Compound & Symmetry & Case & Method & Result & experimental value \\
\hline
monoclinic rubidium diuranate & P21/c, monoclinic & valence-band holes & HSE06 + SOC & Seebeck coefficient at 900 K (doping 1e+18 per cm³) 771 μV/K; Seebeck coefficient at 900 K (doping 1e+19 per cm³) 572 μV/K; Seebeck coefficient at 900 K (doping 1e+20 per cm³) 374 μV/K; Seebeck coefficient at 900 K (doping 1e+21 per cm³) 178 μV/K & - \\
half-Heusler ZrRuSb & - & - & r2SCAN meta-GGA & electron phonon coupling lambda 0.85; three lowest branches share of lambda 43 %; superconducting temperature 7.3 K; superconducting temperature anisotropic 7.4 K; superconducting temperature by McMillan's formula 7.6 K; superconducting temperature by Allen and Dynes formula 7.9 K & - \\
monoclinic yttrium calcium oxyborate & Cm, monoclinic & valence-band holes & HSE06 + SOC & Seebeck coefficient at 600 K (doping 1e+18 per cm³) 744 μV/K; Seebeck coefficient at 600 K (doping 1e+19 per cm³) 545 μV/K; Seebeck coefficient at 600 K (doping 1e+20 per cm³) 348 μV/K; Seebeck coefficient at 600 K (doping 1e+21 per cm³) 154 μV/K & - \\
pyrite-type SiN2 & - & - & r2SCAN meta-GGA & Frohlich coupling (hole) 1.0; Frohlich coupling (electron) 0.92 & - \\
orthorhombic Sr3CaSe4 & Cmmm, orthorhombic & - & r2SCAN and r2SCAN+rVV10 & highest polar longitudinal frequency 230 cm-1 & - \\
tetragonal aluminum niobate & I41md, tetragonal & - & r2SCAN meta-GGA & mean phonon frequency (Al) 375 cm-1; mean phonon frequency (Nb) 237 cm-1; mean phonon frequency (O) 472 cm-1 & - \\
cubic Ca3AsN & Pm-3m, cubic & - & r2SCAN meta-GGA & electronic permittivity 7.86; ionic permittivity 23.7; refractive index 2.80; birefringence 0.000; reflectance below the gap 0.225; electronic polarisability 17.7 Å³ per formula unit & - \\
monoclinic Sr2Bi2O2Se3 & C2/m, monoclinic & - & r2SCAN meta-GGA & mean longitudinal polar phonon 24 meV & - \\
olivine-type CaMgGeO4 & - & conduction-band electrons & r2SCAN + SOC & highest power factor over relaxation time (300 K) 2.7 ×10¹⁰ W/(m K² s); highest power factor over relaxation time (600 K) 7.6 ×10¹⁰ W/(m K² s); highest power factor over relaxation time (900 K) 14 ×10¹⁰ W/(m K² s) & - \\
Gd2S3-type yttrium oxide & - & - & r2SCAN meta-GGA & highest phonon frequency 637 cm-1; highest longitudinal phonon frequency at gamma 637 cm-1; mean phonon frequency 310 cm-1; Debye temperature of the mean phonon frequency 595 K; widest phonon gap 0 cm-1; zero point energy 57.7 meV/atom & Y2O3 (bixbyite, Ia-3): Debye temperature = 460 K \\
monoclinic Zr2TaC2 & C2/c, monoclinic & - & r2SCAN meta-GGA & rms displacement along one axis at 298 K (Zr) 0.057 Å; rms displacement along one axis at 298 K (Ta) 0.050 Å; rms displacement along one axis at 298 K (C) 0.062 Å & - \\
monoclinic sodium trititanate & P21/m, monoclinic & - & r2SCAN meta-GGA & electronic permittivity 4.18; ionic permittivity 21.6; refractive index 2.04; birefringence 0.265; reflectance below the gap 0.118; electronic polarisability 17.8 Å³ per formula unit & - \\